DFT results

HSE06 on r2SCAN geometries gives an O atom (bonded to 1 In, 1 Ga and 2 Zn; 3.32 Å from the defect) at interstitial H (charge -1; as a hydroxyl; nearest metals Ga at 2.3 Å, Ga at 2.5 Å, Ga at 2.6 Å, Zn at 2.6 Å and In at 2.6 Å) in non-crystalline In–Ga–Zn oxide with [In]:[Ga]:[Zn] = 2:1:2 (remark: such values missed their lab check; a learned potential made the glass; metals trap two of the electrons, and in HSE06 such forms are almost never as stable as charge +1; includes a lasting rearrangement of the glass) a ¹⁷O NMR quadrupolar coupling parameter C_Q of 2.49 MHz. HSE06 on r2SCAN geometries predicts that an O atom (bonded to 2 In, 1 Ga and 1 Zn; 3.89 Å from the defect) at an O vacancy holding one H (charge -1; as H on metal; the missing O was bonded to 2 In and 1 Zn; nearest metals In at 1.8 Å, In at 1.9 Å, Zn at 2.2 Å, Ga at 2.8 Å and Ga at 3.0 Å) in InGaZnO4 with an amorphous structure (remark: such values missed their lab check; a learned potential made the glass; the structure isn't a minimum in HSE06; it may ionize in a larger cell; metals trap two of the electrons, and in HSE06 such forms are almost never as stable as charge +1) has a ¹⁷O NMR quadrupolar coupling parameter C_Q of -3.04 MHz. r2SCAN gives an O atom (bonded to 3 In and 1 Ga; 3.41 Å from the defect) at interstitial H (charge -1; as H on metal; nearest metals In at 1.8 Å, In at 1.9 Å, Zn at 2.7 Å, Zn at 3.0 Å and In at 3.2 Å) in non-crystalline In–Ga–Zn oxide with [In]:[Ga]:[Zn] = 2:1:1 (remark: such values missed their lab check; a learned potential made the glass; usually not the lowest form at this charge) a ¹⁷O NMR quadrupolar coupling parameter C_Q of 1.94 MHz and an asymmetry parameter of the nuclear quadrupole interaction of 0.76. r2SCAN gives an O atom (bonded to 3 Ga; 3.70 Å from the defect) at an O vacancy holding one H (charge -1; as H on metal; the missing O was bonded to 3 Ga; nearest metals Ga at 1.7 Å, Ga at 1.9 Å, Ga at 2.1 Å, Ga at 3.1 Å and Ga at 3.3 Å) in Ga2O3 with an amorphous structure (remark: such values missed their lab check; a learned potential made the glass; metals trap two of the electrons; includes a lasting rearrangement of the glass) a ¹⁷O NMR quadrupolar coupling parameter C_Q of 6.59 MHz and an asymmetry parameter of the nuclear quadrupole interaction of 0.15. HSE06 on r2SCAN geometries gives an O atom (bonded to 3 In and 1 Ga; to 2 In and 1 Ga without the defect; 3.40 Å from the defect) at an O vacancy (charge +2; the missing O was bonded to 1 In and 2 Ga; nearest metals In at 2.0 Å, Ga at 2.3 Å, Ga at 2.5 Å, Ga at 3.5 Å and Ga at 3.7 Å) in non-crystalline In–Ga–Zn oxide with [In]:[Ga]:[Zn] = 2:3:1 (remark: such values missed their lab check; a learned potential made the glass; includes a lasting rearrangement of the glass) a ¹⁷O NMR quadrupolar coupling parameter C_Q of -2.65 MHz. LAK on r2SCAN geometries gives an O atom (bonded to 4 In; 3.12 Å from the defect) at interstitial H (charge -1; as a hydroxyl; nearest metals Zn at 2.4 Å, In at 2.5 Å, Zn at 2.7 Å, In at 2.8 Å and In at 3.0 Å) in amorphous In-Ga-Zn oxide (In:Ga:Zn = 4:1:1) (remark: such values missed their lab check; a learned potential made the glass; it may ionize in a larger cell; metals trap two of the electrons, and in HSE06 such forms are almost never as stable as charge +1; the sign means little, as η is near 1) a ¹⁷O NMR quadrupolar coupling parameter C_Q of 1.78 MHz. r2SCAN gives an O atom (neighbours In at 2.12 Å (which has 5 O), In at 2.13 Å (5 O), Zn at 2.21 Å (5 O), In at 2.36 Å (6 O); 2.03 Å from the defect) at an O vacancy holding one H (charge +1; as H on metal; the missing O was bonded to 4 In; nearest metals In at 2.0 Å, In at 2.3 Å, In at 2.5 Å, In at 2.9 Å and Zn at 3.4 Å) in amorphous indium-zinc oxide (5:1 In:Zn) (remark: such values missed their lab check; a learned potential made the glass) a ¹⁷O NMR quadrupolar coupling parameter C_Q of 3.30 MHz and an asymmetry parameter of the nuclear quadrupole interaction of 0.81. LAK on r2SCAN geometries gives an O atom (bonded to 3 Ga; 2.85 Å from the defect) at interstitial H (charge +1; as a hydroxyl; nearest metals Ga at 2.3 Å, Ga at 2.4 Å, In at 2.8 Å, Ga at 2.9 Å and In at 3.0 Å) in non-crystalline In–Ga–Zn oxide with [In]:[Ga]:[Zn] = 1:2:1 (remark: such values missed their lab check; a learned potential made the glass; includes a lasting rearrangement of the glass; the sign means little, as η is near 1) a ¹⁷O NMR quadrupolar coupling parameter C_Q of 5.18 MHz. r2SCAN gives an O atom (bonded to 1 In and 2 Ga; 2.35 Å from the defect) at an O vacancy (charge +2; the missing O was bonded to 1 In and 2 Ga; nearest metals Ga at 2.4 Å, In at 2.5 Å, Ga at 2.5 Å, Zn at 2.9 Å and Zn at 3.3 Å) in non-crystalline In–Ga–Zn oxide with [In]:[Ga]:[Zn] = 1:3:2 (remark: such values missed their lab check; a learned potential made the glass) a ¹⁷O NMR quadrupolar coupling parameter C_Q of 5.61 MHz and an asymmetry parameter of the nuclear quadrupole interaction of 0.04. HSE06 on r2SCAN geometries predicts that an O atom (bonded to 2 In and 1 Ga; 3.65 Å from the defect) at interstitial H (charge -1; as a hydroxyl; nearest metals Ga at 2.5 Å, In at 2.5 Å, In at 2.7 Å, In at 2.7 Å and In at 2.8 Å) in amorphous indium-gallium oxide (1:1 In:Ga) (remark: such values missed their lab check; a learned potential made the glass; it may ionize in a larger cell; metals trap two of the electrons, and in HSE06 such forms are almost never as stable as charge +1; includes a lasting rearrangement of the glass) has a ¹⁷O NMR quadrupolar coupling parameter C_Q of 3.12 MHz. LAK on r2SCAN geometries gives an O atom (bonded to 1 In and 2 Ga; 3.03 Å from the defect) at an O vacancy with one H 3.4 Å away (charge +1; as H on metal; the missing O was bonded to 1 In and 3 Ga; the metals nearest to the vacant site are Ga at 1.8 Å, Ga at 2.0 Å, Ga at 2.2 Å, In at 2.7 Å and Ga at 3.3 Å) in amorphous indium-gallium oxide (1:2 In:Ga) (remark: such values missed their lab check; a learned potential made the glass) a ¹⁷O NMR quadrupolar coupling parameter C_Q of 4.88 MHz. r2SCAN with semicore states gives an O atom (bonded to 3 In and 1 Zn at 1.95 to 2.29 Å) in non-crystalline In–Ga–Zn oxide with [In]:[Ga]:[Zn] = 10:1:1 (non-defective cell, melt-quench realization 6) (remark: such values missed their lab check; a learned potential made the glass) a ¹⁷O NMR quadrupolar coupling parameter C_Q of -1.30 MHz.